DFT results

ZrPtNiSi2 (space group I-4m2) was studied in MACE-MPA-0 (machine-learned potential), where its cell volume per atom equals 15 Å³ per atom.
Within SevenNet-l3i5 (machine-learned potential), Sn2Si3Ge5 (space group R3m) is found to have a heat of formation of 0.1 eV/atom.
Within r²SCAN, Li2ZnVF7 (space group Imma) is found to have a net spin moment of 0.2 μB per atom.
Within CHGNet 0.3.0 (machine-learned potential), a two-dimensional (2D) nanosheet of ReMoV₂S₈ (+4.5% in-plane uniaxial strain perpendicular to the shortest lattice vector) is found to have a strain-induced change in total energy of 7.160 meV atom⁻¹ and a uniaxial stress (tension positive) of 1.249 N/m.
Al₈Cu₄Sc (space group I4/mmm) was studied in PET-MAD-S 1.6 (machine-learned potential), where its isotropic shear modulus μ (Hill approximation) equals 55.50 GPa, its Hill-averaged Young's modulus equals 141.1 GPa, its C11 equals 180.1 GPa, its C12 equals 73.17 GPa, its C13 equals 59.10 GPa and its C33 equals 181.8 GPa.
Within revTPSS, lead scandium niobate (Pb₂ScNbO₆) (space group P4/mmm) (remark: doubtful) is found to have an electron effective mass of 0.41 m_e.
In experiments on AgCl (Fm-3m), the band gap is 3.2 eV (indirect). Within LDA, rock-salt AgCl (space group Fm-3m) is found to have a computed band gap of 0.6 eV.
A sheet of SbI3 (-0.8% biaxial strain in its plane) was studied in HSE06@PBE, where its electron affinity equals 3.7 eV.
Within MACE-MPA-0 (machine-learned potential), Ni₆PtMn (space group P4/mmm) is found to have a C44 of 122.9 GPa.
Within LDA, ZnCdO₂ (space group P4̄m2) (remark: without LO-TO splitting) is found to have a highest phonon wavenumber at q = 0 (without LO–TO splitting) of 518 cm⁻¹.
In the lab, unstrained CdTe (β, F-43m) shows a band gap of 1.44 eV (300 K). Within GW (G0W0@PBE), cadmium telluride (CdTe) (uniaxial strain ε = +1% along [111]) is found to have a computed minimum direct energy gap of 1.421 eV.
ZnMg₃O₄ (space group R3̄m) was studied in rigid-ion Morse (force field), where its energy relative to the P4/mmm phase equals -1.00 meV atom⁻¹.
Within PBE+D3(BJ), MoW₃Se₈ (space group Pmm2) (biaxial ε∥ = -2%, (010) plane) is found to have a strain-induced change in total energy of 12.34 meV atom⁻¹ and a direction-averaged in-plane stress σip (positive for tension) of -4.996 GPa.
When CdS (phase not stated) is measured, the band gap is 2.42 eV (direct, bulk). rock-salt CdS (space group Fm-3m) was studied in WC (remark: doubtful: the gap is so narrow that the bands may be crossed or inverted), where its computed band gap equals 0.1 eV.
Ru₂PbSrO₆ (space group I4̄2m) (biaxial ε∥ = -1%, (110) plane) was studied in MACE-MPA-0 (machine-learned potential), where its strain-induced change in total energy equals 1.810 meV atom⁻¹ and its direction-averaged in-plane stress σip (positive for tension) equals -2.294 GPa.
Within PET-MAD-S 1.6 (machine-learned potential), In₅NaS₈ (space group F4̄3m) is found to have a heat of formation of -0.9 eV/atom.